OH-terminated α-cristobalite SiO₂(101) with 4.9 single Si-OH groups per nm², loss peak (mostly the antisymmetric C-H stretch of CH3 bonded to Si) in the infrared difference spectrum (after less before, reacting groups only, field normal to the surface, 20 cm-1 line width) of the step O-SiMe3* + ZnEt2 → O-ZnEt* + SiMe3Et (earlier: SiMe3(NMe2) binds at O-H and loses NMe2 as HNMe2), cell area 1.6 nm² | r²SCAN+rVV10 (remark: not checked against measurements; the product may have lower forms) | magnitude of the negative IR difference peak per cell, as the intensity of one line of equal height 16 km/mol